As2Ga3N2Sb (#8), under 3 GPa pressure by PET-MAD-S 1.6 (machine-learned potential) -> volume per atom 18 Å^3/atom
SSe7Sn3Ti (#156), under 1 GPa pressure by r²SCAN+rVV10 -> theoretical minimum direct energy gap 0.476 eV
Mn7N2Pd (#123) by HSE (remark: not the ground state; doubtful) -> net spin moment 1.3 μ_B/atom
AlPd2SbTi2 (#40), under 2.5 GPa pressure by MACE-MPA-0 (machine-learned potential) -> volume per atom 18 Å^3/atom
Mn3O8Se (#3) by HSE (remark: not the ground state) -> maximum atom-resolved spin moment 3.079 μ_B
orthorhombic-I O2Zr (#61), +4.5% [010]/[001] shear strain by evGW@r²SCAN -> theoretical E_g 5.7 eV; vs measured: O2Zr (phase not stated): band gap = 5.8 eV (gate oxide)
FeS4Zn3 (#121) by PBEsol+DMFT -> maximum dynamically screened moment of a d shell in the paramagnetic state 3.400 μ_B, highest instantaneous on-site magnetic moment of the d electrons 3.466 μ_B
AgCo4Ni3 (#156), biaxial ε_∥ = -1.5%, (0001) plane by r²SCAN -> volume per atom 11 Å^3/atom
Fe5NiPt4 (#123), +1.5% uniaxial deformation along [001], cell otherwise fixed by BEEF-vdW -> theoretical E_g 0.0 eV
Hf3Zr3PtPd (R3) by PET-OMat-S (machine-learned potential) -> volume per atom 20 Å^3/atom
CoAg3Au3In5 (P3m1) by N12 -> electronic DOS in a window of about ±0.4 eV centered on the Fermi energy 0.628 states/eV per atom, spin polarisation in the vicinity of the Fermi level -37.45 %, maximum atom-resolved spin moment 1.491 μ_B
Lu2OSn (#129), under uniaxial strain of +4.5% in the [110] direction by HSE -> electronic DOS in a window of about ±0.2 eV centered on the Fermi energy 0.093 states/eV per atom